compound; system; functional; remark; result
InP; substitutional molybdenum impurity at the indium site, chemical potentials referenced to the elemental phases; r2SCAN+rVV10 with HSE06 band edges; not checked against measurements; "energy of defect formation with the Fermi level at the gap centre 1.75 eV; energetically most favorable charge state, Fermi level halfway between VBM and CBM 1 e"
gas-phase reaction Y(iPr-fmd)3 + H2O → Y(OH)(iPr-fmd)2 + HiPr-fmd; iPr-fmd: N,N'-diisopropylformamidinato; transition-state theory on ωB97M(2)//ωB97M-V; "not checked against measurements; the saddle lies below the separated products; the reactants first form a complex; the barrier from the reactants' complex may be much higher"; "log10 of the rate per molecule in s⁻¹ at a co-reactant partial pressure of 100 Pa and 200 °C 6.4; log10 of the rate per molecule in s⁻¹ at a co-reactant partial pressure of 100 Pa and 300 °C 5.8; log10 of the rate per molecule in s⁻¹ at a co-reactant partial pressure of 100 Pa and 400 °C 5.4"